DFT results

O vacancy with 2 added F atoms near the amorphous Al₂O₃/amorphous InGaZnO₄ interface, 1.6 Å into the amorphous InGaZnO4 from interface 2
functional: HISS
remark: one site in one model; includes a wider rearrangement of the stack; a lower structure may be missing; not checked against measurements
energy of reaction for passivation, atoms referenced to F₂ molecules, Fermi energy at midgap of a-InGaZnO₄ (negative = exothermic): -4.46 eV
passivation energy by reaction with 2 HF molecules and release of H₂, negative if exothermic, Fermi level at midgap of amorphous InGaZnO₄: 1.62 eV

near-interfacial V_O defect with one F atom added, a-SiO₂ on a-InGaZnO₄, 1.6 Å into the amorphous SiO2 from interface 1
functional: HISS
remark: one site in one model; includes a wider rearrangement of the stack; not checked against measurements
energy of reaction for passivation, atoms referenced to F₂ molecules, Fermi energy at midgap of a-InGaZnO₄ (negative = exothermic): -3.79 eV
DFT reaction energy of HF passivation with 1/2 H₂ by-product, E_F at mid-gap in amorphous InGaZnO₄ (negative values exothermic): -0.75 eV

a C dangling bond (backed by three Si) with added F near the interface of SiO2 on the polar faces of 4H-SiC, 0.9 Å into the 4H-SiC from interface 2, the C face, (000-1), of 4H-SiC against SiO2
functional: HISS
remark: one site in one model; the site was built around H, so may be tight; a lower structure may be missing; not checked against measurements
energy of the passivation reaction with atoms taken from or returned to F₂ molecules, for a Fermi level in the middle of the 4H-SiC band gap (negative when exothermic): -3.14 eV
passivation reaction energy (negative if exothermic) from HF, releasing 1/2 H2 (Fermi level at mid-gap of 4H-SiC): -0.10 eV

near-interfacial V_O defect with one F atom added, a-HfO₂ on a-In₃GaZn₂O₈, 2.9 Å into the amorphous In3GaZn2O8 from interface 1
functional: DFT (r2SCAN)
remark: one site in one model; includes a wider rearrangement of the stack; a lower structure may be missing; not checked against measurements
energy of reaction for passivation, atoms referenced to F₂ molecules, Fermi energy at midgap of a-In₃GaZn₂O₈ (negative = exothermic): -3.39 eV
DFT reaction energy of HF passivation with 1/2 H₂ by-product, E_F at mid-gap in amorphous In₃GaZn₂O₈ (negative values exothermic): -0.57 eV

N dangling bond (backed by two Si) with added F near the interface of nitrided SiO2 on Si(001), 2.0 Å into the amorphous SiO2 from interface 2
functional: DFT (r2SCAN)
remark: one site in one model; the site was built around H, so may be tight; a lower structure may be missing; not checked against measurements
passivation energy relative to F₂ molecules (negative if exothermic) with the Fermi level at Si midgap: -0.98 eV
reaction energy for passivation by HF with release of 1/2 H₂ (E_F at Si mid-gap, negative = exothermic): 1.84 eV

O vacancy with 2 added F atoms near the amorphous Al₂O₃/amorphous In₃GaZn₂O₈ interface, 0.4 Å into the amorphous In3GaZn2O8 from interface 1
functional: hybrid DFT (HSE06)
remark: one site in one model; a lower structure may be missing; not checked against measurements
energy of reaction for passivation, atoms referenced to F₂ molecules, Fermi energy at midgap of a-In₃GaZn₂O₈ (negative = exothermic): -4.43 eV
passivation energy by reaction with 2 HF molecules and release of H₂, negative if exothermic, Fermi level at midgap of amorphous In₃GaZn₂O₈: 1.38 eV

O vacancy with 2 added F atoms near the amorphous HfO₂/amorphous InGaZn₄O₇ interface, 0.2 Å into the amorphous HfO2 from interface 1
functional: hybrid DFT (HSE06)
remark: one site in one model; the defect moves or rebonds away from this site; a lower structure may be missing; not checked against measurements
energy of reaction for passivation, atoms referenced to F₂ molecules, Fermi energy at midgap of a-InGaZn₄O₇ (negative = exothermic): -3.14 eV
passivation energy by reaction with 2 HF molecules and release of H₂, negative if exothermic, Fermi level at midgap of amorphous InGaZn₄O₇: 2.67 eV

near-interfacial V_O defect with one F atom added, a-HfO₂ on a-InGa₃Zn₂O₈, 2.0 Å into the amorphous HfO2 from interface 1
functional: DFT (r2SCAN)
remark: one site in one model; includes a wider rearrangement of the stack; a lower structure may be missing; not checked against measurements
energy of reaction for passivation, atoms referenced to F₂ molecules, Fermi energy at midgap of a-InGa₃Zn₂O₈ (negative = exothermic): -2.51 eV
DFT reaction energy of HF passivation with 1/2 H₂ by-product, E_F at mid-gap in amorphous InGa₃Zn₂O₈ (negative values exothermic): 0.31 eV